First-principles data

| Formula | System | Method | Remark | Average initial-state O 1s binding energy shift of the 4 atoms bonded to 2 In and 2 Zn, relative to the average over all O atoms [eV] | Average initial-state O 1s binding energy shift of the 5 atoms coordinated by 3 In, relative to the average over all O atoms [eV] | Average initial-state O 1s binding energy shift of the 3 atoms bonded to 3 In and 1 Zn, relative to the average over all O atoms [eV] | Average initial-state O 1s binding energy shift of the 15 atoms bonded to 1 In and 2 Ga, relative to the average over all O atoms [eV] | Mean initial-state ΔEB(O 1s) of the 14 atoms bonded to 1 In, 1 Ga and 1 Zn (vs. mean of all O) [eV] | Mean initial-state ΔEB(O 1s) of the 3 atoms bonded to 1 In, 1 Ga and 2 Zn (vs. mean of all O) [eV] |
|---|---|---|---|---|---|---|---|---|---|
| a-InGaZnO4 (low density, 4.75 g/cc) | 96 O atoms, defect-free, melt-quenched sample 3 | r²SCAN | not checked against measurements; a learned potential made the glass | -0.07 | -0.45 | 0.02 | 0.19 | -0.09 | 0.57 |